According to DFT (r2SCAN), an O vacancy near the interface of amorphous SiO2 on amorphous InGaZnO4 (model 2) (6.4 Å into the amorphous InGaZnO4 from interface 2, at a site bonded to 2 Ga + 1 In + 1 Zn) (remark: one site in one model; shallow levels aren't counted; includes a wider rearrangement of the stack; a lower structure may be missing) has a stable charge across the gap of amorphous InGaZnO4 of 2 e.
At the HISS level, oxygen vacancy near the a-Al2O3/a-InGaZnO4 interface (0.6 angstroms inside the Al2O3 (amorphous) from interface 1) (remark: one site in one model; shallow levels aren't counted; a lower structure may be missing) shows a stable charge across the gap of amorphous InGaZnO4 of 2 e.